Calculated properties

Within r2SCAN meta-GGA, tetragonal TiTaCo2 (P4/mmm) is found to have a mean Bader charge on titanium atoms of 1.33 e, a mean Bader charge on tantalum atoms of 0.81 e and a mean Bader charge on cobalt atoms of -1.07 e.
monoclinic La2GaAl (P21/m) was studied in r2SCAN meta-GGA, where its mean Bader charge on lanthanum atoms equals 1.21 e, its mean Bader charge on gallium atoms equals -1.81 e and its mean Bader charge on aluminum atoms equals -0.61 e.
Within r2SCAN+rVV10, monoclinic AuGaTe4 (C2/m) is found to have a mean Bader charge on gold atoms of -0.29 e, a mean Bader charge on gallium atoms of 0.64 e and a mean Bader charge on tellurium atoms of -0.09 e.
hexagonal Ca3Mg2Ag3 (P63/mcm) was studied in r2SCAN meta-GGA, where its mean Bader charge on calcium atoms equals 1.27 e, its mean Bader charge on magnesium atoms equals 1.28 e and its mean Bader charge on silver atoms equals -2.10 e.
Within r2SCAN meta-GGA, LaNbN2 (Pnma) is found to have a mean Bader charge on lanthanum atoms of 1.62 e, a mean Bader charge on niobium atoms of 1.82 e and a mean Bader charge on nitrogen atoms of -1.72 e.
orthorhombic HfBe (Cmcm) was studied in r2SCAN meta-GGA, where its mean Bader charge on hafnium atoms equals 0.97 e.
Within r2SCAN+rVV10, C12H8MnN4S2 (C2/c) is found to have a mean Bader charge on manganese atoms of 1.49 e, a mean Bader charge on carbon atoms of 0.26 e, a mean Bader charge on nitrogen atoms of -1.42 e, a mean Bader charge on hydrogen atoms of 0.09 e and a mean Bader charge on sulfur atoms of 0.16 e.
orthorhombic Ca2Pt2In (Immm) was studied in r2SCAN meta-GGA, where its mean Bader charge on calcium atoms equals 1.39 e, its mean Bader charge on platinum atoms equals -1.44 e and its mean Bader charge on indium atoms equals 0.11 e.